WMo2S6, neutral W vacancy in a sheet, 36-atom cell by PBEsol -> IP 5.6 eV
IMoP [P6₃mc, No. 186], 2D sheet, number of layers: 3 by r2SCAN -> electronic density of states near the Fermi level (within about 0.2 eV) 0.384 states/eV per atom
Zn6Te5Se [P-4m2] by Stillinger-Weber (force field) -> B0 58 GPa
SnSi3O8 [Immm], neutral Si vacancy (4-fold site), 36-atom cell by PBE -> average displacement of first-nearest-neighbor atoms away from the defect site 0.163 angstrom, largest displacement of a host atom 0.177 angstrom
HfSe₂, phosphorus on the selenium site in a sheet, 12.5% P substitution by PBE -> E_vac − EF 5.4 eV
CNZr₄ [Cmmm, No. 65] by PET-MAD-S 1.6 (machine-learned potential) -> formation energy per atom -1.1 eV/atom
Fe2Ni2AuCu [Pm], Zn substituting for Au, 16.7% Zn by PBE -> lattice parameter along the a axis 4.466 angstrom, cell parameter along the b axis 2.630 angstrom, c-axis length 6.416 angstrom, average distance from the impurity site to the 12 nearest atoms 2.618 angstrom, lattice volume change on a per-atom basis -1.284 %
Ti [Fm3̄m, No. 225], neutral nitrogen interstitial, 27 atoms per supercell by PBEsol -> electronic density of states near the Fermi level (within about 0.4 eV) 1.489 states/eV per atom
Bi₂OS₂, silicon on the bismuth site (4-fold site) in a sheet, substitution level 1/8 by PBEsol (remark: doubtful) -> cell spin magnetic moment 0.226 μ_B, maximum atom-resolved spin moment 0.047 μ_B
ordered Cd₀.₅Hg₀.₅Te, thin film exposing the (112̄0) face, around 9 Å thick, {110} surface in the parent cubic setting, substitutional S on the outermost Te sites by BLYP -> E_vac − E_CBM 4.4 eV
ordered Si₁.₅Sn₀.₅C [Cm, No. 8] by PET-OMat-S (machine-learned potential) -> volume 16 Å³ per atom
InAl3C3 [P-6m2], neutral Al-on-In antisite, 28-atom cell, from the pure elements by MACE-MPA-0 (machine-learned potential) -> ΔEf -0.6 eV
KSbSe2 [P2/c] by PBE -> computed bandgap energy 1.2 eV
Al₂GaLi₃S₆ [C2, No. 5] by MACE-MPA-0+D3(BJ) (machine-learned potential) -> modulus of rigidity (Hill average) 18.43 GPa, isotropic Young's modulus in the Voigt–Reuss–Hill (VRH) scheme 45.06 GPa, highest zone-center phonon frequency of the computed cell 523.2 cm^-1, enthalpy of mixing ΔH_mix from the P4̄m2 end members LiAlS₂ and LiGaS₂ -0.366 meV/atom
MoN₂Ti [P3̄m1, No. 164], (101̄0) surface, d_slab = 9.8 Å by PBEsol -> E_vac − EF 4.3 eV
ordered AlSb₀.₅P₀.₅ [P4̄m2, No. 115] by PBEsol -> volume 24 Å³ per atom
HfO₆PbSrTi [I4̄, No. 82] by LDA -> volume 12 Å³ per atom
AlSc₂, thin film exposing the (112̄0) face, thickness ≈ 7 Å, Mg substituted for the outermost Sc by PBE -> E_vac − EF 3.9 eV
NbS₄Ti [Cmmm, No. 65], (1 0 0) surface, d_slab = 12.5 Å by PBE -> electronic density of states at the Fermi level N(EF) 0.575 states/eV per atom
CaCd₂La [Fm3̄m, No. 225] by r2SCAN -> electronic density of states near the Fermi level (within about 0.4 eV) 0.635 states/eV per atom
HfOS [P2₁3, No. 198], (0 0 1) surface, d_slab = 11.3 Å by PBEsol -> computed bandgap energy 2.1 eV
Ba₂Ca₅ [C2/m, No. 12], (1 0 0) surface, d_slab = 19.7 Å by LDA (remark: doubtful: it includes the strain energy of another functional's geometry) -> surface formation energy 0.7 J/m2
Ga4AlSb5 [R3m], (11-20) surface, 8.8 Å film by r2SCAN+D3(BJ) -> IP 4.8 eV
delta′-NNb [P6₃/mmc, No. 194] by PBE -> electronic density of states near the Fermi level (within about 0.2 eV) 0.203 states/eV per atom, Fermi velocity averaged over the Fermi surface 4.556 10⁵ m/s
GeSSnTe [Amm2, No. 38], 2D sheet, number of layers: 2 by HSE06 -> computed smallest direct gap 0.526 eV
AuCu₂Sn [Ama2, No. 40], (1 0 0) surface, d_slab = 6.7 Å by PW91 -> E_vac − EF 4.5 eV
ordered Sc₀.₆In₀.₄N [I4/mmm, No. 139], (1 1 0) surface, d_slab = 6.8 Å by PBEsol -> IP 4.1 eV
LiNiO₂ [C2/m, No. 12], (1 0 0) surface, d_slab = 7.2 Å by PBE -> mean distance to the closest neighbouring atom 1.857 angstrom, extent of the slab's atomic coordinates along the surface normal 6.930 angstrom, minimum interatomic distance 1.822 angstrom
GeSb₂SeTe₃ [R3m, No. 160], 2D sheet, thickness 1 layer by r2SCAN+SOC (remark: doubtful) -> IP 5.9 eV
NbS₄V [P6̄m2, No. 187], ruthenium on the niobium site, substitution level 1/4 by LDA -> electronic density of states near the Fermi level (within about 0.4 eV) 0.447 states/eV per atom, spin polarisation in the vicinity of the Fermi level -12.28 %, cell spin magnetic moment 2.779 μ_B, maximum atom-resolved spin moment 0.602 μ_B
GeHfO₈SiZr [I4̄m2, No. 119] by PBEsol -> effective mass of electrons 1.39 m_e
Ta₂TiW₃ [P2/m, No. 10], (1 0 0) surface, d_slab = 5.6 Å by PBEsol -> computed bandgap energy 0.0 eV